## Rb4U3O8(AsO4)2 [#11]
r²SCAN shifted to the HSE06 gap results
RI at 589 nm (along b): 1.81
index of refraction for c-polarized light (589 nm): 1.84
refractive index na at 589 nm: 1.85

## La4GeSbTe2 [#10]
r²SCAN+rVV10 results
interband ε2 at 0.5 eV: 1.7
interband ε2 at 0.75 eV: 0.45
interband ε2 at 1 eV: 1.4
interband ε2 at 1.25 eV: 5.7
interband ε2 at 1.5 eV: 8.0
interband ε2 at 2 eV: 6.5

## Ca4MgAl2Si3O14 [#1]
DFT (r2SCAN) results
G: 46.5 GPa
E: 121 GPa
Poisson's coefficient ν: 0.30
ρ_calc: 3.00 g/cm³
modulus of hydrostatic compression: 99.5 GPa
A^U: 0.59
measured: Ca4MgAl2Si3O14 (melilite, P-421m): density 2.95 g/cm³

## Hf2Pt2AlSb [I-42d]
DFT (r2SCAN) results
G: 71.0 GPa
E: 184 GPa
Poisson's coefficient ν: 0.30
ρ_calc: 12.1 g/cm³
modulus of hydrostatic compression: 151 GPa
A^U: 0.12

## Sr2PtGa3Al4 [#115]
DFT (r2SCAN) results
interband ε2 at 0.5 eV: 66
interband ε2 at 0.75 eV: 38
interband ε2 at 1 eV: 23
interband ε2 at 1.25 eV: 15
interband ε2 at 1.5 eV: 13
interband ε2 at 2 eV: 25

## C26H40O2 [#2]
r²SCAN+rVV10 results
electron effective mass me* at 3° from a: 4.6 m_0
electron effective mass me* (5° off the b-axis): 12 m_0

## Fe8As [#139]
DFT (r2SCAN) results
remark: elastically unstable
11 component of the elastic stiffness tensor in Voigt notation: 289 GPa
12 component of the elastic stiffness tensor in Voigt notation: 78.2 GPa
13 component of the elastic stiffness tensor in Voigt notation: 115 GPa
33 component of the elastic stiffness tensor in Voigt notation: 218 GPa
44 component of the elastic stiffness tensor in Voigt notation: 39.4 GPa
66 component of the elastic stiffness tensor in Voigt notation: -36.4 GPa

## Ca2ScRh5Si2 [#127]
DFT (r2SCAN) results
interband ε2 at 3 eV: 8.3
interband ε2 at 5 eV: 9.3

## NaLiSnO3 [#12]
DFT (r2SCAN) results
shortest Sn–O bond length: 2.07 Å
shortest Li–O bond length: 2.09 Å
shortest Na–O bond length: 2.35 Å

## Ni2Pt2Cu [#71]
DFT (r2SCAN) results
Ni 3d projected DOS at the Fermi level (states/eV per Ni atom): 1.01
Pt 5d projected DOS at the Fermi level (states/eV per Pt atom): 0.67
Cu 3d projected DOS at the Fermi level (states/eV per Cu atom): 0.31

## KLuMo2O8 [#60]
DFT (r2SCAN) results
n(Mo 4d) per atom summed over filled states: 3.4
barycentre of the filled part of the Mo 4d band referenced to the valence band edge Ev: -3.86 eV
n(O 2p) per atom summed over filled states: 4.8
barycentre of the filled part of the O 2p band referenced to the valence band edge Ev: -2.13 eV

## Tl3U3NpS8 [#166]
r²SCAN+rVV10 results
g(EF): 0.23 per eV per atom